## bare W(110) surface, reaction [S]* + AlMe2(OiPr) → Me* + [S]AlMe(OiPr)* (AlMe2(OiPr) = isopropoxodimethylaluminium) at a full inhibitor layer of butanethiol (bound by BuSH → C4H9* + S* + ½ H2; 2.7 per nm²), 1.48 nm² cell
r2SCAN+rVV10 results
remark: an unconfirmed saddle
reacting Al-S distance at the transition state: 2.36 Å
reacting Al-C distance at the transition state: 2.23 Å
reacting C-W distance at the transition state: 2.52 Å